First-principles data

An O atom (bonded to 1 Ga and 2 Zn; 2.54 Å from the defect) at an O vacancy holding two H (charge 0; as two H on metals; the missing O was bonded to 1 Ga and 3 Zn; nearest metals Ga at 1.7 Å, Zn at 2.2 Å, Zn at 2.4 Å, Zn at 2.5 Å and Zn at 3.3 Å) in amorphous Ga-Zn mixed oxide with a molar Ga-to-Zn ratio of 1:2 was studied in r2SCAN (remark: such values missed their lab check; a learned potential made the glass; includes a lasting rearrangement of the glass), where its C_Q (e²qQ/h) of ¹⁷O equals 4.74 MHz and its electric field gradient asymmetry parameter equals 0.46.

Within r2SCAN with HSE06 band edges, substitutional Re on the Al site (Re_Al) in InAlP2 (indium aluminum phosphide) (space group #115) (optimal growth conditions for doping, Re at -0.13 eV and Al at -0.83 eV on a chemical-potential scale where the pure elements are 0) (remark: an unsure finite-size correction; not checked against measurements) is found to have a defect formation energy of the -3 charge state for E_F at the valence band edge of 9.64 eV.